DFT results

## BaGeTeO6 [#188]
HSE06 hybrid DFT results
remark: doubtful: it includes the strain energy of another functional's geometry
formation energy from the elements: -1.90 eV atom⁻¹

## K2TiTeO6 [#225], at the lattice parameters of K2HfTeO6
DFT (PBEsol) results
double refraction (ne − no): 0.000

## CdSiCl6 [#148]
r2SCAN meta-GGA results
conduction-band effective mass: 0.51 m_0

## TaMo5 [#164]
r2SCAN meta-GGA results
calculated energy band gap: 0.00 eV

## vanadium aluminum carbide MAX phase, (10-10) plane strained biaxially by -0.5%
HISS results
calculated energy band gap: 0.00 eV
observed: unstrained V2AlC (MAX phase, P63/mmc): band gap 0 eV (a metal, no gap)

## Al4Si3GeP4 [#8]
DSH+SOC results
calculated energy band gap: 1.60 eV

## CaY2SnO6 [R3], +1.5% biaxial strain in the (10-10) plane
LMBJ results
calculated minimum vertical band gap: 5.818 eV

## Cu3AsS4 [#215], (111) plane strained biaxially by +3%
HSE12 results
remark: without LO-TO splitting
maximum zone-center phonon frequency (no LO-TO splitting): 368 cm-1

## MgTiO3 [Pnma], on the lattice of MgSiO3
r2SCAN meta-GGA results
calculated minimum vertical band gap: 3.031 eV
observed: unstrained MgTiO3 (R-3): band gap 3.7 eV (298 K)

## ScIr2Ga2 [I4/mmm], on the lattice of LaIr2Ga2
DFT (PBEsol) results
wavenumber of the lowest-lying optical phonon at the Brillouin zone centre (negative if imaginary): -72.83 cm-1

## Ba2RuTlO6 [#225], at the lattice parameters of Ba2RuAlO6
r2SCAN meta-GGA results
net magnetization: 0.30 Bohr magnetons per atom

## Hf3SnO8 [#121], (001) plane strained biaxially by +2.4%
r2SCAN meta-GGA results
wavenumber of the lowest-lying optical phonon at the Brillouin zone centre (negative if imaginary): 39.47 cm-1
orientationally averaged electronic relative permittivity εr,∞: 4.732
polarization-averaged long-wavelength refractive index: 2.175
double refraction (ne − no): -0.126